- Cl-terminated Si(100)-(2×1) (one Cl per dimer atom), etch step (*Si)2(*SiCl)SiCl + Br2(g) → (*Si)2SiBrCl + *SiBrCl (Br2 breaking the Si-Si dimer bond), periodic slab with a lateral area of 1.18 nm²: HSE06-D3(BJ)//r2SCAN+rVV10 with a ωB97M-V cluster correction (remark: not checked against measurements) adsorption energy E_ads before reaction (negative = exothermic) -0.23 eV
- α-quartz SiO₂(0001) with a silanol number of 9.7 OH/nm² (all geminal), etch step (*O)2SiF2 + FNO(g) → (*O)SiF3 + *ONO (FNO breaking the Si-O back bond), periodic slab with a lateral area of 1.44 nm²: HSE06-D3(BJ)//r2SCAN+rVV10 (remark: not checked against measurements) adsorption energy E_ads before reaction (negative = exothermic) -0.32 eV, reaction energy from separated reactants to product 0.58 eV, reaction energy ΔE at the best site identified (product minus isolated reactants) 0.49 eV
- Si(001)-(2×1):H surface, apart from the reacting sites, reaction NH3(g) → NH2* + H* (dissociative adsorption) at the two atoms of one dimer (bare Ge and bare Ge), 2.36 nm² slab cell: RPBE//r2SCAN+rVV10 (remark: not checked against measurements) E_ads before reaction (negative = bound) -0.68 eV, reaction energy relative to the separated reactants -0.61 eV
- hydroxylated monoclinic HfO2(-111), with 2.3 terminal OH and 2.3 bridging OH per nm², etch step *Hf + *OH + HCl(g) → *Hf-Cl + H2O(g) (HCl turning OH into H2O), 1.31 nm² cell: rev-vdW-DF2//r2SCAN+rVV10 (remark: not checked against measurements) E_ads before reaction (negative = bound) -0.51 eV, energy of reaction at the most favorable site found, from isolated reactants to desorbed products -0.41 eV
- H-precovered 4H-SiC(0001̄) surface with bilayer steps, bare only where the reaction needs open sites, reaction B(CH3)3(g) → B(CH3)2* + CH3* (dissociative adsorption; B(CH3)2 goes to the C atom and CH3 to the Si atom) at an atom of a step's edge and a top atom bonded to it (bare Si and bare C), 2.62 nm² slab cell: rev-vdW-DF2//r2SCAN+rVV10 (remark: not checked against measurements) E_ads before reaction (negative = bound) -0.97 eV, reaction energy relative to the separated reactants -2.71 eV
- fluorinated wz-ZnO(101̄0), 11.9 F nm⁻², ligand transfer F* + SiCl2(CH3)2 → Cl* + SiFCl(CH3)2, which hands Cl to a top Zn atom (originally bonded to 4 F and 1 O), lateral cell area of 1.34 nm²: r2SCAN+rVV10 (remark: not checked against measurements; the surface is metastable, as it has a lower form) E_ads before reaction (negative = bound) -0.68 eV, ΔE_rxn (separated reactants → separated products) -1.01 eV, energy of the adsorbed product state with respect to the separated reactants -1.49 eV, desorption energy (E_des) of the gas-phase product 0.48 eV
- bare germanium (001) wafer surface, 2×1 reconstructed, reaction GeCl2(g) → GeCl2* (addition to dangling bonds; the Ge atom bridges the two sites) at neighbouring atoms of two dimers in one row (bare Ge and bare Ge), 2.56 nm² slab cell: RPBE//r2SCAN+rVV10 (remark: not checked against measurements; one of the step's bonds has already formed) E_ads before reaction (negative = bound) -0.03 eV
- OH-covered bixbyite In₂O₃(111), bridging OH site density 3.4 per nm², reaction O-ZnEt* + H2O → O-Zn(OH)* + C2H6 (co-reactant's ligand exchange; following O-H* + ZnEt2 → O-ZnEt* + C2H6; the grafted Zn is bonded to one O and one OH of the surface), 1.78 nm² slab cell: ωB97M-V//r2SCAN+rVV10 (remark: not checked against measurements) E_ads before reaction (negative = bound) -1.02 eV, ΔE_rxn from the separated reactants to the separated products -0.42 eV, energy of reaction from isolated reactants to isolated products, at the best site identified -0.63 eV, pre-desorption reaction energy, from separated reactants to adsorbed products -0.79 eV, E_des of the gaseous product 0.37 eV